crystal & space group & case & functional & result \\
\hline
tantalum vanadium carbide (TaVC$_2$) & P-6 & using the TaNbC$_2$ cell parameters & revPBE & electronic density of states near the Fermi level (within about 0.4 eV) 0.609 states/eV per atom \\
tungsten molybdenum nitride (WMo$_2$N$_3$) & P-6m2 & (11-20) biaxial strain, ε$_∥$ = +2%, ε$_⊥$ = 0 & DFT (LDA) & electronic density of states near the Fermi level (within about 0.4 eV) 0.508 states/eV per atom \\
L12 AgPt$_3$ & - & - & SCAN & electronic density of states near the Fermi level (within about 0.4 eV) 0.759 states/eV per atom \\
ZrHf5C6 & C2/m & on the lattice of ZrTa5C6 & DFT-PBE & electronic density of states near the Fermi level (within about 0.4 eV) 0.141 states/eV per atom \\
Ga$_6$N$_5$P & P3m1 & - & PBE+D3 & electronic density of states near the Fermi level (within about 0.4 eV) 0.044 states/eV per atom \\
iron copper selenide (Fe$_5$CuSe$_6$) & R-3 & ε$_{biax}$ = +1% in the (0001) plane & DFT-PBE & electronic density of states near the Fermi level (within about 0.4 eV) 0.964 states/eV per atom; spin polarization near the Fermi level -34.74 %; maximum site-projected spin moment 2.562 μB; E$_{strain}$ 1.452 meV atom⁻¹; avg. in-plane stress (+ = tension) 1.302 GPa \\
GePd$_4$Si & Pmn2$_1$ & using the Ni$_4$GeSi cell parameters & DFT-PBEsol & electronic density of states near the Fermi level (within about 0.4 eV) 0.248 states/eV per atom \\
Nb$_2$Se$_7$TeW$_2$ & Pm & ε$_{biax}$ = +1.5% in the (001) plane & DFT-PBE & electronic density of states near the Fermi level (within about 0.4 eV) 0.453 states/eV per atom \\
Hf$_3$S$_2$Se$_8$Ta$_2$ & Cm & - & DFT-PBE & electronic density of states near the Fermi level (within about 0.4 eV) 0.321 states/eV per atom \\
Ag$_2$S$_6$TeV$_3$ & P-62m & - & rSCAN & electronic density of states near the Fermi level (within about 0.4 eV) 0.433 states/eV per atom \\
hafnium zirconium niobium nitride (Hf$_3$ZrNb$_2$N$_6$) & P-3m1 & - & DFT (r2SCAN) & electronic density of states near the Fermi level (within about 0.4 eV) 0.325 states/eV per atom \\
B$_2$N$_3$Sc & P6$_3$/mmc & - & optB88-vdW & electronic density of states near the Fermi level (within about 0.4 eV) 0.223 states/eV per atom \\